According to r2SCAN meta-GGA, Ce2Sc3Si4 (Pnma) has a volume of 21.4 Å³/atom. According to r2SCAN meta-GGA, Hf3VGa2N2 (P3m1) has a volume of 14.6 Å³/atom.